α-cristobalite SiO2(101) with 4.9 single silanols per nm², band of the O-H stretch of OH bonded to Si (one mode per cell) at the reacting site after the step Si-O-H* + HfCl4 → Si-O-HfCl3* + HCl (earlier: SiCl4 binds at O-H and loses Cl as HCl, then H2O replaces the grafted group's Cl with OH, releasing HCl (three times)), 1.6 nm² cell | GGA-PBEsol (remark: such values missed their lab check in r2SCAN+rVV10; the product may have lower forms) | harmonic frequency 3759 cm-1